First-principles data

tetragonal rubidium perrhenate (001) surface [I4₁/a, #88], 13.0 Å thick film; r2SCAN; IP 7.82 eV
anti-NiAs-type niobium nitride, As dopant on a N site (AsN), 1/18 substitution; r2SCAN; substitutional energy 5.62 eV
geikielite (magnesium titanate) [R3̄, #148], Pb dopant on a Mg site (PbMg), 1/8 substitution; N12; computed widest DOS gap near the Fermi level E_F 2.165 eV; computed highest occupied to lowest unoccupied eigenvalue gap 2.165 eV; vs observed: undoped MgTiO3 (geikielite, R-3): band gap 3.7 eV
ε-iron monosilicide [P2₁3, #198], Cu dopant on a Fe site (CuFe), 1/16 substitution; HSE06 (remark: doubtful: it includes the strain energy of another functional's geometry); substitutional energy 1.14 eV
monoclinic Hf₅ZrCo₂ [Cm, #8]; r2SCAN; crystal density 11.91 g cm⁻³; average nearest-neighbour interatomic distance 2.557 Å; lattice parameter a 10.77 Å; b lattice parameter 3.211 Å; unit-cell edge length c 8.885 Å; β angle of the conventional unit cell 90.38 °
monoclinic MgBeCd₂Te₄ [Cm, #8], neutral Te-site vacancy (VTe) (site 1 of 4), calculated in a cell of 48 atoms; r2SCAN; largest displacement of a host atom 1.248 Å
orthorhombic titanium dioxide (001) surface [Pnma, #62], 18.1 Å thick film; SCAN; computed minimum direct energy gap 3.096 eV; vs observed: bulk TiO2 (anatase, I41/amd): smallest direct gap 3.5 eV
GaSn2Sb [I-42d], (110) surface, 9.0 Å film; PBEsol; vacuum work function 4.20 eV
Y3LuZn4P4O4 [Pm]; MACE-MPA-0+D3(BJ) (machine-learned potential); shear sound speed (polycrystalline) 3.042 km/s; Θ_D (elastic) 399.1 K
NbNiCuAl [F-43m]; SevenNet-0 (machine-learned potential); formation enthalpy -0.28 eV per atom
Sc2Te3 [Fddd], (001) surface, 18.2 Å film; HSE06; EA 4.27 eV
cubic potassium hexachloromanganate(IV) [Fm3̄m, #225], F dopant on a Cl site (FCl), 1/24 substitution; r2SCAN; total spin moment per cell 12 μB